Calculated properties

crystal & space group & case & theory & remark & result \\
\hline
Zr$_{4}$MoN$_{5}$ & R-3m & - & WC & doubtful: it includes the strain energy of another functional's geometry & formation energy from the elements -1.61 eV atom⁻¹ \\
Zr$_{2}$HgGa & P4/mmm & - & TM & - & V/N 19.5 Å3/atom \\
HfIrSn & P-62m & - & PET-OMat-S (machine-learned potential) & - & formation energy from the elements -0.70 eV atom⁻¹ \\
Pb6SSe4Te & P3m1 & +2.4% biaxial strain in the (0001) plane & r2SCAN & - & V/N 30.5 Å3/atom \\
gamma′-TaCo$_{3}$ & - & -3% uniaxial strain along [111] & PBEsol & - & density of states within about 0.2 eV of the Fermi energy 0.978 states/eV per atom; average Fermi velocity 2.568 10⁵ m/s; ΔE vs. the undeformed cell 15.77 meV per atom; axial stress under uniaxial loading (tensile positive) -14.65 GPa \\
Nb$_{2}$Co$_{3}$Zn$_{2}$ & R-3m & spins alternating (10-10) planes & HISS & doubtful: it includes the strain energy of another functional's geometry & ΔE vs. the FM-initialized calculation -224.4 meV per Co atom \\
ScBiFe$_{2}$O$_{6}$ & R3 & spins alternating (0001) planes & HISS & - & theoretical direct band gap 3.656 eV; maximum local spin moment 4.035 Bohr magnetons \\
Mg2AlSi2 & Immm & - & r2SCAN & - & V/N 17.9 Å3/atom \\